Computed values

formula; space group; theory; result
ordered Hf2In0.5Al0.5; P-6m2; HSE12; "DOS near EF (about ±0.2 eV) 0.662 states/eV per atom; modulus of rigidity (Hill average) 62.11 GPa; Young's modulus (Voigt–Reuss–Hill average) 158.3 GPa; C11 203.5 GPa; C12 112.0 GPa; C13 47.60 GPa"
La2Ag2Al; Immm; SevenNet-0 (machine-learned potential); lowest optical phonon frequency at Γ (imaginary shown as negative) 52.97 cm-1